Simulation summary

* SnSb2Te4 in R-3m, Nb incorporated on the Sb sublattice (Nb_Sb), 1 in every 8 substituted: PBEsol total spin moment per cell 2 μ_B, highest spin magnetic moment among all atomic sites 1.965 μ_B
* fluorite-type PtAl2 in Fm-3m, (3 1 1)-oriented surface, film 14.2 angstroms in thickness: HSE06 theoretical energy gap 0.00 eV [lab value: bulk PtAl2 (Fm-3m): band gap 0 eV (a metal, no gap)]
* AgNCO in P21/m, Hg incorporated on the Ag sublattice (Hg_Ag), 1 in every 8 substituted: r²SCAN+rVV10 substitution energy E_sub 1.08 eV
* W2Co3Ni3 in R32, (10-10)-oriented surface, film 3.9 angstroms in thickness: r2SCAN E_vac − E_F 4.75 eV
* AlBiS2 in P2/c, (1 1 0)-oriented surface, film 9.6 angstroms in thickness: HSE06 electron affinity 4.56 eV
* Ga8PAs7 in Cmm2, neutral As on the Ga site (As_Ga) (site 4 of 4), 32-atom simulation cell, with respect to the elemental phases: r2SCAN E_form 2.51 eV
* Hf4InSn in P4/mcc, Nb incorporated on the Hf sublattice (Nb_Hf), 1 in every 16 substituted: r2SCAN substitution energy E_sub 0.36 eV
* Hf2PtS2Se4 in Cm: MACE-MPA-0+D3(BJ) (machine-learned potential) E_form -1.05 eV/atom